crystal, system, theory, remark, mean length of the bonds involved in the stretch [angstrom], "interatomic force constant along the bond axis, from the Cartesian Hessian [eV/Å²]", weight of the assigned motion in the band [%]
α-cristobalite SiO₂(101) slab bearing 4.9 single silanols (≡Si-OH) per square nanometer of surface, "band of the Si-O stretch of OH bonded to Si (the higher in wavenumber of 2 such; one mode per cell) at the reacting site after the step O-SiH3* + H2O → O-SiH2(OH)* + H2 (earlier: SiH3(NiPr2) binds at O-H and loses NiPr2 as HNiPr2), 1.6 nm² cell", r²SCAN+rVV10, the product may have lower forms, 1.616, 28.1, 79